Computed values

ferroelectric orthorhombic hafnium oxide, complex of aluminum on the hafnium site and an oxygen vacancy (Al$_\text{Hf}$–V$_\text{O}$) / HSE (remark: shallow levels aren't counted) / most positive stable charge state: 2 e / lowest stable charge state q$_{min}$: -3 e
Mg4Te3Se (P-4m2), (001) surface, ending in half a plane of Mg over Te, Mg and Se, from the bulk band edges / HSE / E$_{vac}$ − E$_{CBM}$: 4.27 eV
(10$\bar{1}$1)-oriented Pr$_3$TiSb$_5$ surface (P6$_3$/mcm, #193), terminated by a half-occupied layer of TiSb$_2$ over Pr / r²SCAN+rVV10 / displacement of surface antimony atoms away from the middle of the slab: 0.09 Å / displacement of surface titanium atoms away from the middle of the slab: -0.32 Å
NaSn2(PO4)3 (R-3c), Cl on O's site, site 36f at 0.02 0.19 0.91 / HSE / (+/-) charge transition level above the VBM: 4.03 eV / (+/-) charge transition level below the CBM: 1.33 eV
ZrCuSiAs-type LaZnAsO (P4/nmm), O vacancy / r²SCAN with HSE06 band edges (remark: further charges may be stable) / number of unpaired electrons (q = +2): 0.00 / number of unpaired electrons (q = +1): 1
(001)-oriented TiNiSi-type MnCoGe surface, terminated by Mn over Ge / r²SCAN / displacement of surface manganese atoms away from the middle of the slab: -0.25 Å
MgGe$_2$O$_5$ (P$\bar{1}$, #2), aluminum on the magnesium site (Al$_\text{Mg}$), defect formation energy minimized over growth conditions / r²SCAN with HSE06 band edges / energy of defect formation with the Fermi level at the gap centre: -0.09 eV
(0001)-oriented Y$_5$Ir$_3$ surface (P6$_3$/mcm, #193), terminated by Y$_3$Ir$_3$ over 2 Y and, on the other side, terminated by 2 Y over Y$_3$Ir$_3$ / r²SCAN / mean specific surface energy: 1.01 J m-2 / half the trace of the mean surface stress tensor (tensile positive): 1.1 N/m